Q: What does evGW0@r²SCAN give for Al2Si2P3Br3 [P31m]?
A: The calculated VBM–CBM gap is 3.33 eV.

Q: What does vdW-DF2 give for ZrP₂O₆F₂ [P3̄m1] (remark: doubtful: it relaxed to a cell whose proportions differ from the given one's by over 8%)?
A: The heat of formation is -2.73 eV/atom.

Q: What does LDA give for the (112̄0) face of ordered In₀.₅Al₁.₅NAs [P3m1] (film thickness 5.5 Å)?
A: The ionization energy is 5.22 eV.

Q: What does WC give for the (010) face of Ba₄Bi₂S [C2/m] (film thickness 9.6 Å)?
A: The ionization energy is 1.43 eV.

Task: estimate the HISS result for LaInOSe₂ [Aem2].
Answer: calculated VBM–CBM gap 2.30 eV

Q: What does HISS give for a neutral N vacancy in H2HgNCl [Pmma] (40-atom cell)?
A: The calculated width of the largest electronic gap close to E_F is 1.635 eV, the calculated HOMO-LUMO gap is 1.166 eV, the total spin moment m_s of the cell is 1 μ_B and the maximum spin magnetic moment on a single atom is 0.114 μ_B.

Q: What does LDA give for I-site Te (TeI) in γ-Ag₃SI (1/9 substitution) (remark: doubtful: it includes the strain energy of another functional's geometry)?
A: The energy of substitution is 1.20 eV.

Q: What does r2SCAN give for Ag₃CuIn₃ [P6₃/mmc]?
A: The calculated VBM–CBM gap is 0.00 eV.